Calculated properties

Crystal & Symmetry & Case & Functional & Result \\
\hline
ZrPo2 & P-3m1 & scheme: MBD-FI, parts: layers & HSE06+TS (on r2SCAN+D4's structures) & interlayer binding energy at the HSE06+TS level 31.1 meV/Å^2 \\
ZnBeSe$_{2}$ & Pm, no. 6 & - & r²SCAN & volumetric mass density 4.85 g/cm3; energy relative to the most stable decomposition products 30 meV atom⁻¹; cohesive energy per atom 3.45 eV/atom \\
Rb2Ti2O5 & Cmce & - & r²SCAN & mean atomic volume 22 Å³ per atom \\
(0001) NaW$_{3}$C$_{2}$N$_{2}$ surface & P6$_{3}$/mmc, no. 194 & slab: large & RPBE & DFT (RPBE) adsorption energy for O* 0.73 eV \\
ZnGa$_{2}$SiAs$_{4}$ & P$\bar{4}$2m, no. 111 & - & G0W0 from r2SCAN (with r2SCAN's spin-orbit coupling added) & calculated smallest direct gap from G0W0 with spin-orbit coupling 1.32 eV; calculated minimum direct gap minus fundamental gap from G0W0 with spin-orbit coupling 0.20 eV \\
SbSe$_{2}$ & C2/m, no. 12 & - & r2SCAN+rVV10 & volumetric mass density 5.62 g/cm3; energy relative to the most stable decomposition products -2 meV atom⁻¹; cohesive energy per atom 2.96 eV/atom \\
CsLuTe$_{2}$ & P6$_{3}$/mmc, no. 194 & - & r2SCAN+rVV10 & modulus of elasticity in shear 19 GPa; elastic modulus 48 GPa \\
Hf$_{8}$Hg$_{3}$B$_{4}$Bi$_{5}$ & P$\bar{6}$m2, no. 187 & - & r2SCAN+rVV10 & volumetric mass density 12.17 g/cm3; energy relative to the most stable decomposition products 23 meV atom⁻¹; cohesive energy per atom 5.15 eV/atom; DOS at E$_{F}$ 0.31 per eV per atom \\
La$_{4}$O$_{4}$N & R$\bar{3}$m, no. 166 & - & r2SCAN+rVV10 & mean atomic volume 17 Å³ per atom \\
(112) double perovskite Sm$_{2}$NiMnO$_{6}$ surface & - & on: anion & r2SCAN+U & E$_{ads}$(H) on an anion -1.89 eV \\
ScPtAl & Pnma, no. 62 & - & r²SCAN & mean atomic volume 17 Å³ per atom \\
NaLiSiB$_{3}$ & R$\bar{3}$m, no. 166 & - & HSE & calculated VBM–CBM gap 2.0 eV \\
(010) Sr$_{3}$As$_{4}$ surface & Fdd2, no. 43 & - & r2SCAN+rVV10 & E$_{vac}$ − E$_{VBM}$ 3.5 eV \\
Rh4Ge3Bi & R3 & - & r2SCAN+rVV10 & magnetic moment per atom 0.0 μB/atom \\
Be$_{2}$ZrN$_{2}$ & P6$_{3}$/mmc, no. 194 & - & r²SCAN & mean atomic volume 9 Å³ per atom \\
TiTa$_{11}$WSi$_{3}$B$_{14}$ & Pmmn, no. 59 & - & GGA-PBEsol & modulus of elasticity in shear 219 GPa; elastic modulus 523 GPa \\
AgGePH3Br3 & R3m & - & HSE & calculated VBM–CBM gap 2.3 eV \\
zirconium diselenide (ZrSe$_{2}$) & I4$_{1}$/amd, no. 141 & (101) surface & r²SCAN & E$_{surf}$ 0.2 J m-2 \\
Ti3Pt2Au2C2 & R-3m & - & r²SCAN & volumetric mass density 12.74 g/cm3; cohesive energy per atom 5.96 eV/atom; DOS at E$_{F}$ 0.35 per eV per atom \\
magnesium hafnate (MgHfO$_{3}$) & Pna2$_{1}$, no. 33 & - & r²SCAN & compression modulus 148 GPa \\
TiIn31P32 & P-43m & - & r2SCAN+rVV10 & volumetric mass density 4.70 g/cm3; energy relative to the most stable decomposition products 29 meV atom⁻¹; cohesive energy per atom 3.49 eV/atom \\
orthorhombic perovskite lanthanum indate & - & point defect $\mathrm{H_{i}}$ & r²SCAN & volume change on inserting one H atom 12.9 Å³; change in total magnetic moment of the cell on adding one H atom 0.00 Bohr magnetons \\
CaIrAs & Pnma & - & r²SCAN & magnetic moment per atom 0.0 μB/atom \\
Y2Ir2Se & I4/mmm & - & r²SCAN & ΔE$_{f}$ -1.2 eV/atom \\